Simulation summary

## Sn2NbZrTe4Se4 in Pm
LDA results
remark: doubtful: it includes the strain energy of another functional's geometry
energy of mixing from ZrNbSn2Te8 and ZrNbSn2Se8 in the Pm structure: -1.386 meV/atom